DFT results

Pb6S3SeTe2 (C2/m, monoclinic), +1.8% shear deformation between [010] and [100] by HSE06 => computed lowest direct bandgap 0.924 eV, strain energy Es 1.452 meV/atom, shear stress τ 0.875 GPa
rhombohedral germanium telluride, ε_biax = +1% in the (0001) plane by BLYP => computed lowest direct bandgap 0.861 eV
ScZrV2Bi2 (I4mm, tetragonal) by SCAN+rVV10 => heat of formation -0.29 eV atom⁻¹
Sr3Al2MoO9 (P-3m1, trigonal) by M08-HX => computed bandgap 5.56 eV
Sc2InAlN4 (Pm, monoclinic), +1% uniaxial deformation along [010] by PBEsol => strain energy Es 0.553 meV/atom, stress along the uniaxial loading direction (positive for tension) 1.310 GPa
HgZn3S3Te (P3m1, trigonal) by Stillinger-Weber (force field) => bulk modulus 96 GPa
LaOsSi3 (I4mm, tetragonal), same cell size and shape as LaFeSi3 by PBEsol => electronic density of states near the Fermi level (within about 0.2 eV) 0.353 states/eV per atom
lanthanum orthoantimonate (LaSbO4) (C2/c, monoclinic), same cell size and shape as LaBiO4 by r2SCAN (remark: without LO-TO splitting) => highest optical phonon frequency at Γ 676 cm-1